First-principles data

PBEsol run on (001) monoclinic AgAl3 surface in C2/m, 4.8 Å film finished: surface energy per unit area = 0.91 J/m^2
PET-OMat-S (machine-learned potential) run on (0001) hexagonal tungsten disilicide surface, 6.6 Å film finished: surface energy per unit area = 1.75 J/m^2
PBE run on (110) L10 iron platinum surface, 5.7 Å film (remark: doubtful: it includes the strain energy of another functional's geometry) finished: surface energy per unit area = 2.28 J/m^2
PBEsol run on (010) orthorhombic LuSc2N3 surface in Immm, 9.2 Å film (remark: doubtful: it includes the strain energy of another functional's geometry) finished: surface energy per unit area = 1.34 J/m^2
PET-MAD-S 1.6+D3(BJ) (machine-learned potential) run on (010) monoclinic In2AlPAs2 surface in Cm, 4.1 Å film finished: surface energy per unit area = 0.70 J/m^2
PBEsol run on (11-20) CuPt-ordered GaAlAs2 surface, 8.0 Å film finished: surface energy per unit area = 0.74 J/m^2
PBE run on (001) cubic NaBiSe2 surface in Fd-3m, 9.1 Å film finished: surface energy per unit area = 0.23 J/m^2
BLYP run on (11-20) O3-type sodium chromium disulfide surface in R-3m, 5.3 Å film (remark: doubtful: it includes the strain energy of another functional's geometry) finished: surface energy per unit area = 0.66 J/m^2
EAM (force field) run on Pd in Fm-3m, (111) surface, 15.7 Å film finished: surface energy per unit area = 1.22 J/m^2 [measured: Pd (fcc, Fm-3m): mean surface energy 2.1 J/m²]
LDA run on CaF2 in Pnma, (001) surface, 13.9 Å film (remark: doubtful: it includes the strain energy of another functional's geometry) finished: surface energy per unit area = 0.70 J/m^2 [measured: CaF2 (fluorite, Fm-3m): surface energy 0.45 J/m² (controlled cleavage)]
revPBE run on (11-20) rhombohedral Hg2PBr surface in R3m, 4.3 Å film finished: surface energy per unit area = 0.08 J/m^2
PBEsol run on emplectite (CuBiS2), (010) surface, 3.9 Å film finished: surface energy per unit area = 0.29 J/m^2
PET-OMat-S (machine-learned potential) run on (11-20) hexagonal NiPt surface in P-6m2, 6.7 Å film finished: surface energy per unit area = 2.20 J/m^2
r2SCAN run on (0001) hexagonal TiGe surface in P63/mmc, 15.2 Å film (remark: doubtful: it includes the strain energy of another functional's geometry) finished: surface energy per unit area = 1.31 J/m^2
WC run on CoCu in P-6m2, (11-20) surface, 6.1 Å film (remark: doubtful: it includes the strain energy of another functional's geometry) finished: surface energy per unit area = 2.61 J/m^2
WC run on AuCuSn2 in P-3m1, (10-10) surface, 14.9 Å film (remark: doubtful: it includes the strain energy of another functional's geometry) finished: surface energy per unit area = 0.77 J/m^2
PW91 run on alpha-quartz SiO2 in P3221, (0001) surface, 7.3 Å film (remark: doubtful: it includes the strain energy of another functional's geometry) finished: surface energy per unit area = 2.22 J/m^2 [measured: SiO2 (quartz, P3121): mean surface energy 0.78 J/m² (powder)]
PBE run on HgTe in I-4m2, (100) surface, 11.8 Å film (remark: doubtful: it includes the strain energy of another functional's geometry) finished: surface energy per unit area = 0.01 J/m^2
PBE run on (001) orthorhombic NiAl2 surface in Immm, 12.0 Å film finished: surface energy per unit area = 1.59 J/m^2
PW91 run on (110) tetragonal TiZrC2 surface in P4/mmm, 11.4 Å film (remark: doubtful: it includes the strain energy of another functional's geometry) finished: surface energy per unit area = 1.54 J/m^2
PBE run on (010) monoclinic HfTiSi2 surface in P21/m, 3.7 Å film finished: surface energy per unit area = 1.89 J/m^2
PET-OMat-S (machine-learned potential) run on (100) tetragonal GeSiO4 surface in P-421m, 4.4 Å film finished: surface energy per unit area = 0.22 J/m^2
PBE run on (100) monoclinic HfTiGe2Si2 surface in C2, 4.4 Å film finished: surface energy per unit area = 1.25 J/m^2
SevenNet-l3i5 (machine-learned potential) run on (11-20) hexagonal ScZn2Te3H surface in P-6m2, 5.8 Å film finished: surface energy per unit area = 0.07 J/m^2